DFT results

[r2SCAN+rVV10] bare Cu(111), full inhibitor layer of 1-octanethiol (bound by OctSH → C8H17S* + ½ H2), 1.48 nm² cell, 6.1 molecules per nm²: average length of the S–Cu bonds anchoring the molecules to the surface = 2.31 Å, mean q_B of the largest adsorbed fragment of each molecule = -0.42 e, change in surface dipole moment per simulation cell from the uninhibited surface (positive when its positive end faces outward) = 1.63 e Å